crystal & space group & case & method & remark & result \\
\hline
Al$_{3}$As$_{3}$B$_{2}$P$_{2}$ & R3m, rhombohedral & oxygen-for-phosphorus substitution (next to 1 B), 1/6 substitution & PBE & doubtful & total magnetic moment per cell 0.248 Bohr magnetons; largest atomic spin magnetic moment 0.010 Bohr magnetons \\
galena (PbS) & Fm-3m, cubic & indium-for-lead substitution, 1/16 substitution & LAK & doubtful & total magnetic moment per cell 0.500 Bohr magnetons; largest atomic spin magnetic moment 0.155 Bohr magnetons \\
C & - & substitutional phosphorus impurity in a sheet, 1/32 substitution & PBEsol & - & total magnetic moment per cell 1 Bohr magnetons; largest atomic spin magnetic moment 0.075 Bohr magnetons \\
MoSTe$_{3}$W & P3m1, trigonal & chlorine-for-sulfur substitution, (0001) biaxial strain ε$_{∥}$ = +2.4% (ordered-cell indexing), 1 of 4 sublattice sites & rev-vdW-DF2 & doubtful & total magnetic moment per cell 0.253 Bohr magnetons; largest atomic spin magnetic moment 0.088 Bohr magnetons \\
ZnGeN2 & P3m1 & neutral N interstitial, 36-atom cell & PBE+D3 & doubtful & total magnetic moment per cell 0.001 Bohr magnetons; largest atomic spin magnetic moment 0.000 Bohr magnetons \\
BiLi$_{3}$S$_{3}$ & R3c, rhombohedral & lead-for-bismuth substitution, 25% Pb doping & r2SCAN & - & total magnetic moment per cell 1 Bohr magnetons; largest atomic spin magnetic moment 0.179 Bohr magnetons \\
Na2HgO2 & I4/mmm & neutral Na-on-Hg antisite, 25-atom cell & PBE & - & total magnetic moment per cell 1 Bohr magnetons; largest atomic spin magnetic moment 0.310 Bohr magnetons \\
MgN$_{2}$Sn & R3m, rhombohedral & carbon-for-nitrogen substitution (next to 3 Mg and 1 Sn), 1/14 substitution & PBEsol & - & total magnetic moment per cell 1.074 Bohr magnetons; largest atomic spin magnetic moment 0.355 Bohr magnetons \\
CuLaOTe & P4/nmm, tetragonal & neutral interstitial hydrogen atom, 32-atom simulation cell & PBE & - & total magnetic moment per cell 1 Bohr magnetons; largest atomic spin magnetic moment 0.143 Bohr magnetons \\
Al$_{3}$GaO$_{6}$ & Cm, monoclinic & cadmium-for-aluminum substitution (site 3 of 3), 1/12 substitution & r2SCAN+D3(BJ) & - & total magnetic moment per cell 1 Bohr magnetons; largest atomic spin magnetic moment 0.379 Bohr magnetons \\
1T-HfSe$_{2}$ & P-3m1, trigonal & niobium-for-hafnium substitution, 1/9 substitution & PBE & doubtful: the moment doesn't fit the electron count, so bands are partly filled on this k-mesh & total magnetic moment per cell 0.634 Bohr magnetons; largest atomic spin magnetic moment 0.444 Bohr magnetons \\
Ge$_{3}$N$_{8}$Sn$_{3}$ & R-3m, rhombohedral & neutral tin vacancy, 28-atom simulation cell & revPBE & - & total magnetic moment per cell 4 Bohr magnetons; largest atomic spin magnetic moment 0.622 Bohr magnetons \\
GaO$_{3}$Sc & C2/m, monoclinic & nitrogen-for-oxygen substitution (next to 1 Ga and 2 Sc), 16.7% N doping & PBEsol & - & total magnetic moment per cell 1 Bohr magnetons; largest atomic spin magnetic moment 0.541 Bohr magnetons \\
Ti5SiN8 & I-4 & neutral Li interstitial, 28-atom cell & PBE & doubtful & total magnetic moment per cell 0.313 Bohr magnetons; largest atomic spin magnetic moment 0.036 Bohr magnetons \\
AgAl$_{2}$Co & P4/mmm, tetragonal & neutral aluminum-on-cobalt antisite, biaxially strained by -2.4% in the (001) plane (ordered-cell indices), supercell of 32 atoms & PBEsol & doubtful & total magnetic moment per cell 1.289 Bohr magnetons \\
MoSe$_{3}$TeW & P3m1, trigonal & niobium-for-tungsten substitution, 1/4 substitution & r2SCAN+D3(BJ) & doubtful: the moment doesn't fit the electron count, so bands are partly filled on this k-mesh & total magnetic moment per cell 0.625 Bohr magnetons; largest atomic spin magnetic moment 0.099 Bohr magnetons \\
spinel MgO$_{4}$Rh$_{2}$ & Fd-3m, cubic & neutral rhodium vacancy, 28-atom simulation cell & PBEsol & doubtful: the moment doesn't fit the electron count, so bands are partly filled on this k-mesh & total magnetic moment per cell 0.851 Bohr magnetons; largest atomic spin magnetic moment 0.149 Bohr magnetons \\
K2NaCl3 & P-3m1 & Pb substituting for Na, 1 in 4 & PBE & - & total magnetic moment per cell 1 Bohr magnetons; largest atomic spin magnetic moment 0.289 Bohr magnetons \\
In2GaAlN4 & I-42m & neutral Ga vacancy, 32-atom cell & PBEsol & - & total magnetic moment per cell 0.998 Bohr magnetons; largest atomic spin magnetic moment 0.170 Bohr magnetons \\
Mo$_{3}$S$_{6}$Se$_{2}$W & P3m1, trigonal & neutral sulfur vacancy (site 4 of 6), 36-atom simulation cell & PBE+D3(BJ) & - & total magnetic moment per cell 0.090 Bohr magnetons; largest atomic spin magnetic moment 0.023 Bohr magnetons \\
Al2PAs & R3m & neutral P vacancy (site 2 of 2), 32-atom cell & PBE+D3(BJ) & doubtful & total magnetic moment per cell 0.119 Bohr magnetons; largest atomic spin magnetic moment 0.032 Bohr magnetons \\
O$_{3}$SrTi & P4/mmm, tetragonal & neutral oxygen vacancy (site 1 of 2), (001)-oriented, in-plane biaxial strain of +1.5%, supercell size 30 atoms & PBEsol+U & doubtful & total magnetic moment per cell 1.969 Bohr magnetons \\
Ni$_{2}$PS$_{6}$Sb & P31m, trigonal & copper-for-nickel substitution, 25% Cu doping & rev-vdW-DF2 & - & total magnetic moment per cell 1.056 Bohr magnetons; largest atomic spin magnetic moment 0.444 Bohr magnetons \\
Al2GaNP2 & P3m1 & Ge substituting for Ga, 1 in 4 & PBEsol & doubtful & total magnetic moment per cell 0.109 Bohr magnetons; largest atomic spin magnetic moment 0.019 Bohr magnetons \\